DFT results

r2SCAN gives Hg on the Ga site (Hg_Ga) (site 4 of 6) in Al1 As1 Ga3 N3 (space group Pm, No. 6) (substituted fraction x = 1/12) a density of states within about 0.4 eV of the Fermi energy of 0.043 states/eV per atom.

PBEsol gives Cr substituting for V in VNbCSn (space group P-3m1) (1 in 8) a density of states within about 0.4 eV of the Fermi energy of 0.654 states/eV per atom, a spin polarisation of the electronic states near the Fermi level of 3.01 %, a net magnetic moment of the simulation cell (spin only) of 0.907 μ_B and a maximum atom-resolved spin moment of 0.632 μ_B.

PBEsol gives a neutral Pt vacancy defect (Vac_Pt) (next to 4 Ag and 8 Pt) in Ag1 Pt6 Sn1 (space group P4/mmm, No. 123) (32 atoms/cell) a density of states within about 0.4 eV of the Fermi energy of 0.833 states/eV per atom.

r2SCAN+rVV10 gives ZrTiGe (space group P-62m) a density of states within about 0.4 eV of the Fermi energy of 0.678 states/eV per atom.

revTPSS predicts that a neutral In antisite on the Sc site (In_Sc) in Al1 In1 Sc1 (space group P-6m2, No. 187) (36 atoms/cell) has a density of states within about 0.4 eV of the Fermi energy of 0.446 states/eV per atom.

r2SCAN gives Pt substituting for Pd (next to 3 La and 6 Zn) in La3Pd4Zn4 (space group C2/m) (1 in 12) a density of states within about 0.4 eV of the Fermi energy of 0.518 states/eV per atom.

rev-vdW-DF2 gives Al4 Ir3 Rh1 (space group I4/mmm, No. 139) a density of states within about 0.4 eV of the Fermi energy of 0.330 states/eV per atom.

HSE06 gives a neutral Li interstitial defect (Li_i) in Hf1 P2 Sr1 (space group R3m, No. 160) (28 atoms/cell) a density of states within about 0.4 eV of the Fermi energy of 0.151 states/eV per atom.

rVV10 predicts that ordered TiW0.5Mo0.5Te4 (space group Pmm2, No. 25) has a density of states within about 0.4 eV of the Fermi energy of 0.756 states/eV per atom.

HSE06 predicts that a neutral N interstitial in Ti4SiN2 (space group Cmcm) (42-atom cell) has a density of states within about 0.4 eV of the Fermi energy of 0.367 states/eV per atom.

HSE06 gives Co on the Ni site (Co_Ni) (6-fold site) in Ag1 Al3 Ni2 (space group P3m1, No. 156) (substituted fraction x = 1/8) a density of states within about 0.4 eV of the Fermi energy of 0.341 states/eV per atom.

HSE06 predicts that Cr on the Ti site (Cr_Ti) (site 2 of 2) in gamma-trititanium pentoxide (space group C2/c, No. 15) (substituted fraction x = 1/12) (remark: doubtful: the cells may be in different spin or electronic states, so their differences needn't come from the stated change) has a density of states within about 0.4 eV of the Fermi energy of 0.017 states/eV per atom.

r2SCAN+D3(BJ)-ATM+SOC predicts that Bi substituting for Hf (site 3 of 3) in Hf5N2 (space group P-1) (1 in 20) has a density of states within about 0.4 eV of the Fermi energy of 0.515 states/eV per atom.

HSE06 predicts that a neutral Ga antisite on the Zr site (Ga_Zr) (15-fold site) in Ga1 O1 Zr3 (space group Cmcm, No. 63) (30 atoms/cell) has a density of states within about 0.4 eV of the Fermi energy of 0.435 states/eV per atom.

r2SCAN predicts that a neutral W antisite on the Cr site (W_Cr) in Cr1 Ta4 W1 (space group P4/mmm, No. 123) (24 atoms/cell) has a density of states within about 0.4 eV of the Fermi energy of 0.975 states/eV per atom.

rev-vdW-DF2 predicts that a neutral Rh-on-Al antisite (8-fold site) in RhAl3 (space group P42/mnm) (32-atom cell) has a density of states within about 0.4 eV of the Fermi energy of 0.232 states/eV per atom.

PBEsol gives Co5 Cu1 Ti2 (space group I4/mmm, No. 139) a density of states within about 0.4 eV of the Fermi energy of 1.046 states/eV per atom, a spin polarisation of the electronic states near the Fermi level of -49.95 %, a highest phonon frequency at q = 0 for the cell used in the calculation of 312.7 cm^-1 and a maximum atom-resolved spin moment of 0.902 μ_B.

PBEsol gives a neutral Nb-on-V antisite in Nb2VN3 (space group R32) (24-atom cell) a density of states within about 0.4 eV of the Fermi energy of 0.176 states/eV per atom.

HISS gives Nb on the Cu site (Nb_Cu) (site 2 of 2) in famatinite-type Cu3AsSe4 (substituted fraction x = 1/15) (remark: doubtful: the run may have ended in a false, metastable or unconverged electronic or spin state) a density of states within about 0.4 eV of the Fermi energy of 0.184 states/eV per atom.

OFR2 predicts that Al on the Ga site (Al_Ga) in Co1 Fe1 Ga2 Hf2 Ir2 (space group P-4m2, No. 115) (x_Al = 25%) has a density of states within about 0.4 eV of the Fermi energy of 0.288 states/eV per atom, a spin polarisation of the electronic states near the Fermi level of 23.05 %, a net magnetic moment of the simulation cell (spin only) of 1.935 μ_B and a maximum atom-resolved spin moment of 1.138 μ_B.

AM05 predicts that a neutral B interstitial in Sc2AlSi2 (space group P4/mbm) (30-atom cell) has a density of states within about 0.4 eV of the Fermi energy of 0.400 states/eV per atom.

HISS gives a neutral Zn antisite on the Cu site (Zn_Cu) (4-fold site) in Al4 Cu3 La2 Zn1 (space group P-4m2, No. 115) (30 atoms/cell) a density of states within about 0.4 eV of the Fermi energy of 0.407 states/eV per atom.

SOGGA predicts that a neutral Ti antisite on the Nb site (Ti_Nb) (next to 1 C and 5 N) in C1 N4 Nb2 Ti3 (space group I4mm, No. 107) (50 atoms/cell) has a density of states within about 0.4 eV of the Fermi energy of 0.404 states/eV per atom.

PBEsol gives Bi5 Sn2 Sr4 (space group P2/m, No. 10) a density of states within about 0.4 eV of the Fermi energy of 0.469 states/eV per atom.

r2SCAN predicts that Pd2 Se3 (space group R-3c, No. 167) has a density of states within about 0.4 eV of the Fermi energy of 0.507 states/eV per atom.

r2SCAN gives a neutral Si antisite on the Ni site (Si_Ni) (4-fold site) in La2 Ni3 Si4 Zn1 (space group P-4m2, No. 115) (30 atoms/cell) a density of states within about 0.4 eV of the Fermi energy of 0.334 states/eV per atom.

r2SCAN+SOC gives La2PtAuZn4 (space group Amm2) a density of states within about 0.4 eV of the Fermi energy of 0.527 states/eV per atom.

LDA predicts that Sb on the Pt site (Sb_Pt) in B1 Pt2 (space group P6_3/mmc, No. 194) (substituted fraction x = 1/16) has a density of states within about 0.4 eV of the Fermi energy of 0.388 states/eV per atom.

PBEsol gives a neutral Au antisite on the Pd site (Au_Pd) in Au1 In4 Pd1 (space group P4/mmm, No. 123) (24 atoms/cell) a density of states within about 0.4 eV of the Fermi energy of 0.354 states/eV per atom.

r2SCAN+rVV10 predicts that a neutral Al-on-Co antisite (site 3 of 3) in FeCo5Al6 (space group Cmmm) (36-atom cell) has a density of states within about 0.4 eV of the Fermi energy of 0.308 states/eV per atom.

PBEsol predicts that a neutral In vacancy defect (Vac_In) in In4 Sn5 (space group I4/mmm, No. 139) (27 atoms/cell) has a density of states within about 0.4 eV of the Fermi energy of 0.474 states/eV per atom.

r2SCAN gives Zr on the Ca site (Zr_Ca) in dicalcium cuprate (space group Immm, No. 71) (substituted fraction x = 1/10) a density of states within about 0.4 eV of the Fermi energy of 0.213 states/eV per atom.